1. lanthanum disilicate (011) [P2_1/c]/tin monoxide (001) [P4/nmm] heterojunction: r2SCAN+rVV10 with HSE06 band edges VBO (La2Si2O7 relative to SnO) -1.59 eV, CBO (La2Si2O7 relative to SnO) 5.11 eV
2. platinum diarsenide (100) [Pa-3]/molybdenum trioxide (100) [Pnma] heterojunction: r2SCAN+rVV10 with HSE06 band edges VBO (PtAs2 relative to MoO3) 2.33 eV
3. cadmium sulfide (110) [F-43m]/cadmium tin phosphide (110) [I-42d] heterojunction: r2SCAN+rVV10 (remark: not checked against measurements) VBO (CdS relative to CdSnP2) -0.84 eV, CBO (CdS relative to CdSnP2) -0.16 eV
4. tin selenide (010) [Cmcm]/gallium phosphide (110) [F-43m] heterojunction: r2SCAN+rVV10 with HSE06 band edges VBO (SnSe relative to GaP) 1.09 eV, CBO (SnSe relative to GaP) -0.63 eV
5. copper aluminum diselenide (103) [I-42d]/copper indium diselenide (103) [I-42d] heterojunction: r2SCAN+rVV10 (remark: not checked against measurements) VBO (CuAlSe2 relative to CuInSe2) -0.18 eV, CBO (CuAlSe2 relative to CuInSe2) 1.33 eV
6. P-3m1 SrMg2As2(0001) on I-42m Cu2HgGeS4(110): r2SCAN+rVV10 with HSE06 band edges VBO (SrMg2As2 relative to Cu2HgGeS4) 0.38 eV, CBO (SrMg2As2 relative to Cu2HgGeS4) 1.16 eV
7. scandium(III) selenide (001) [Fddd]/lanthanum aluminate (10-14) [R-3c] heterojunction: r2SCAN+rVV10 with HSE06 band edges VBO (Sc2Se3 relative to LaAlO3) 2.18 eV, CBO (Sc2Se3 relative to LaAlO3) -1.81 eV
8. germanium nitride (10-10) [P31c]/copper indium sulfide (101) [I-42d] heterojunction: r2SCAN+rVV10 with HSE06 band edges VBO (Ge3N4 relative to CuInS2) -2.01 eV, CBO (Ge3N4 relative to CuInS2) 0.63 eV
9. strontium yttrium oxide (001) [Pnma]/indium monoselenide (0001) [R3m] heterojunction: r2SCAN+rVV10 with HSE06 band edges VBO (SrY2O4 relative to InSe) -0.72 eV, CBO (SrY2O4 relative to InSe) 3.45 eV
10. R-3m BaSiF6(10-10) on Pca21 HfO2(100): r2SCAN+rVV10 with HSE06 band edges VBO (BaSiF6 relative to HfO2) -2.47 eV, CBO (BaSiF6 relative to HfO2) 1.81 eV
11. P2/c GdTaO4(11-1) on I-42d SiO2(001): r2SCAN+rVV10 with HSE06 band edges (remark: 4f levels left out) VBO (GdTaO4 relative to SiO2) 0.67 eV, CBO (GdTaO4 relative to SiO2) -1.56 eV
12. aluminum phosphide (111)A [F-43m]/RbHoS2 (0001) [R-3m] heterojunction: r2SCAN+rVV10 with HSE06 band edges (remark: 4f levels left out) VBO (AlP relative to RbHoS2) -1.87 eV, CBO (AlP relative to RbHoS2) -2.76 eV
13. Zr3GeO8 (001) [I-42m]/disilicon dinitride oxide (110) [Cmc2_1] heterojunction: r2SCAN+rVV10 with HSE06 band edges VBO (Zr3GeO8 relative to Si2N2O) -1.35 eV, CBO (Zr3GeO8 relative to Si2N2O) -2.28 eV
14. F-43m ZnSe(110) on P-4m2 AlInAs2(100) [zincblende (110)], fit 3: HSE06 hybrid DFT (remark: this method missed its lab check) VBO (ZnSe relative to AlInAs2) -0.89 eV, CBO (ZnSe relative to AlInAs2) 0.05 eV
15. SrZn2P2 (10-11) [P-3m1]/germanium nitride (10-10) [P31c] heterojunction: r2SCAN+rVV10 with HSE06 band edges VBO (SrZn2P2 relative to Ge3N4) 1.66 eV, CBO (SrZn2P2 relative to Ge3N4) -0.71 eV
16. cadmium silicon arsenide (110) [I-42d]/silver aluminum sulfide (110) [I-42d] heterojunction: r2SCAN+rVV10 (remark: this method missed its lab check) VBO (CdSiAs2 relative to AgAlS2) 0.78 eV, CBO (CdSiAs2 relative to AgAlS2) -0.62 eV